LuOCl in P4/nmm was studied in r2SCAN meta-GGA, where its crystallographic density Dx equals 7.23 g cm⁻³, its signed distance to the hull of all other phases (positive above) equals 69 meV per atom and its energy of cohesion equals 6.14 eV atom⁻¹.
LaCuS₂ in P2₁/c was studied in r2SCAN meta-GGA, where its crystallographic density Dx equals 5.33 g cm⁻³ and its energy of cohesion equals 5.13 eV atom⁻¹. Experiment gives it a density of 5.29 g/cm³ (monoclinic, single crystal, directly measured density).
PdPt3Ga2Al2 in P21 was studied in r2SCAN meta-GGA, where its crystallographic density Dx equals 12.55 g cm⁻³, its signed distance to the hull of all other phases (positive above) equals 12 meV per atom, its energy of cohesion equals 5.14 eV atom⁻¹ and its DOS(EF) equals 0.22 per eV per atom.
Within r2SCAN meta-GGA, LiLu₂Ir in Fm3̄m is found to have a crystallographic density Dx of 11.79 g cm⁻³, a signed distance to the hull of all other phases (positive above) of -51 meV per atom, an energy of cohesion of 5.03 eV atom⁻¹ and a DOS(EF) of 0.44 per eV per atom.
NiRuP in P-62m was studied in r2SCAN meta-GGA, where its crystallographic density Dx equals 8.57 g cm⁻³, its signed distance to the hull of all other phases (positive above) equals 165 meV per atom, its energy of cohesion equals 5.21 eV atom⁻¹ and its DOS(EF) equals 0.72 per eV per atom.
Ge₆XeO₁₂ in I4̄3m was studied in r2SCAN meta-GGA, where its crystallographic density Dx equals 3.51 g cm⁻³, its signed distance to the hull of all other phases (positive above) equals 85 meV per atom and its energy of cohesion equals 4.66 eV atom⁻¹.
Within r2SCAN meta-GGA, ZrNi4Al8 in I4/mmm is found to have a crystallographic density Dx of 5.04 g cm⁻³, a signed distance to the hull of all other phases (positive above) of 24 meV per atom, an energy of cohesion of 4.69 eV atom⁻¹ and a DOS(EF) of 0.46 per eV per atom.
ScOsP in P6̄2m was studied in r2SCAN meta-GGA, where its crystallographic density Dx equals 9.86 g cm⁻³, its signed distance to the hull of all other phases (positive above) equals 38 meV per atom, its energy of cohesion equals 6.27 eV atom⁻¹ and its DOS(EF) equals 0.31 per eV per atom.
Within r2SCAN meta-GGA, hR24-WB₃ is found to have a crystallographic density Dx of 9.82 g cm⁻³, a signed distance to the hull of all other phases (positive above) of -23 meV per atom, an energy of cohesion of 6.95 eV atom⁻¹ and a DOS(EF) of 0.09 per eV per atom.
Within r2SCAN meta-GGA, Gd₅Ni₂ in C2/c is found to have a crystallographic density Dx of 8.17 g cm⁻³, a signed distance to the hull of all other phases (positive above) of 1 meV per atom, an energy of cohesion of 4.38 eV atom⁻¹ and a DOS(EF) of 0.91 per eV per atom.
Within r2SCAN+rVV10, FeOCl in Pmmn is found to have a crystallographic density Dx of 3.68 g cm⁻³, a signed distance to the hull of all other phases (positive above) of 7 meV per atom and an energy of cohesion of 4.50 eV atom⁻¹. In experiments on it, the density is 3.606 g/cm³ (single crystal, X-ray density).
BaRh₂Pb₂ in I4/mmm was studied in DFT (PBE), where its crystallographic density Dx equals 9.59 g cm⁻³, its signed distance to the hull of all other phases (positive above) equals 12 meV per atom, its energy of cohesion equals 4.14 eV atom⁻¹ and its DOS(EF) equals 0.35 per eV per atom.
Within DFT (PBEsol), Li2BeSiO4 in I-4 is found to have a crystallographic density Dx of 2.71 g cm⁻³. In experiments on Li2BeSiO4 (liberite, Pc), the density is 2.688 g/cm³.
Within HSE06+D3, Li₂PbHg₃Cl₁₂ in C2/m is found to have a crystallographic density Dx of 4.67 g cm⁻³.
Within r2SCAN+rVV10, Na₂Y₃Au₄ in I4/mmm is found to have a crystallographic density Dx of 8.59 g cm⁻³, an energy of cohesion of 4.06 eV atom⁻¹ and a DOS(EF) of 0.459 per eV per atom.
Within r2SCAN meta-GGA, EuNiIn₂ in Cmcm is found to have a crystallographic density Dx of 8.27 g cm⁻³, a signed distance to the hull of all other phases (positive above) of 30 meV per atom, an energy of cohesion of 3.36 eV atom⁻¹ and a DOS(EF) of 0.71 per eV per atom.
Within rVV10, LiYF₄ in I4₁/a is found to have a crystallographic density Dx of 3.91 g cm⁻³. Measurements on it find a density of 3.99 g/cm³ (scheelite).
MgBi₂ in Cmce (spin-restricted) was studied in r2SCAN meta-GGA, where its crystallographic density Dx equals 7.63 g cm⁻³, its energy of cohesion equals 2.12 eV atom⁻¹ and its DOS(EF) equals 0.439 per eV per atom.
Within r2SCAN+rVV10, ThP₂ in Pnma is found to have a crystallographic density Dx of 7.46 g cm⁻³, a signed distance to the hull of all other phases (positive above) of 24 meV per atom, an energy of cohesion of 5.73 eV atom⁻¹ and a DOS(EF) of 0.12 per eV per atom.
Within r2SCAN meta-GGA, AuZr₆N₄ in I4/mmm is found to have a crystallographic density Dx of 8.32 g cm⁻³, an energy of cohesion of 6.71 eV atom⁻¹ and a DOS(EF) of 0.386 per eV per atom.
Ti₂CuCd in P4mm was studied in DFT (PBEsol), where its crystallographic density Dx equals 7.03 g cm⁻³ and its DOS(EF) equals 0.40 per eV per atom.
Within r2SCAN meta-GGA, Y2ZnO3S in P63mc is found to have a crystallographic density Dx of 4.94 g cm⁻³, a signed distance to the hull of all other phases (positive above) of 65 meV per atom and an energy of cohesion of 6.01 eV atom⁻¹.
Within r2SCAN+rVV10, Au₄TiTe₄ in P4̄3m is found to have a crystallographic density Dx of 9.07 g cm⁻³, a signed distance to the hull of all other phases (positive above) of 131 meV per atom and an energy of cohesion of 3.53 eV atom⁻¹.
Within r2SCAN meta-GGA, MgZrIr2Sb2 in I-42d is found to have a crystallographic density Dx of 9.89 g cm⁻³, an energy of cohesion of 5.19 eV atom⁻¹ and a DOS(EF) of 0.455 per eV per atom.